K2NaCu3As2 in #160 by r2SCAN => theoretical band gap E_g 1.1 eV
CsZnAs in P63/mmc by DD-RSH-CAM with spin-orbit coupling => theoretical E_g^dir − E_g (DD-RSH-CAM) 0.06 eV